Simulation summary

MnP-type nickel monosilicide (space group Pnma, No. 62), [001], [010] shear strain component = +2.25% | MACE-MPA-0 (machine-learned potential) | E_strained − E_unstrained 2.039 meV per atom | shearing stress 2.397 GPa
Sc2Al3BN6 (space group R3), +3% biaxial strain in the (0001) plane, other dimensions held | HSE06 | calculated band-gap energy 4.31 eV
NbSe (space group P63/mmc), on the lattice of NbS | HSE06 | calculated band-gap energy 0.00 eV
Ni2AgCu5 (space group Pmm2, No. 25) | PET-OMat-S (machine-learned potential) | cell volume per atom 12.2 A^3/atom
Ag5Au2SnSb (space group Imm2) | PBEsol | E_form 0.04 eV/atom
Ba2TlNbO6 (space group R-3, No. 148) | rev-vdW-DF2 (remark: doubtful: it includes the strain energy of another functional's geometry) | ΔE (vs. I4/m phase) 0.36 meV per atom
LaIrSbO6 (space group P-31c, No. 163) | MS1 | magnetic moment 0.11 μ_B/atom
Pd3In2 (space group P-3m1, No. 164) | PET-OMat-S (machine-learned potential) (remark: without LO-TO splitting) | ω_max(Γ) 174 cm⁻¹